{"compound": "interstitial In near the interface of amorphous Al2O3 on amorphous InGaZn4O7", "system": "1.6 Å into the amorphous InGaZn4O7 from interface 2, bonded to 5 O at charge +3, bonded to 4 O + 1 Zn at charge +1", "method": "TASK", "remark": "one site in one model; one charge is only metastable; the glass itself may hold the carrier; includes a wider rearrangement of the stack; the defect moves or rebonds away from this site; not converged with the cell's size; its depth differs with its charge; the same calculation in HSE06 missed its lab check", "transition level above valence band of amorphous InGaZn4O7 (+3/+2) [eV]": 2.36}